hexagonal niobium diboride by vdW-DF3-opt2 -> min. optical phonon freq. at Γ (imag. as negative) 421.7 cm^-1
Zr₃BN (No. 148) by HISS -> calculated band-gap energy 0.00 eV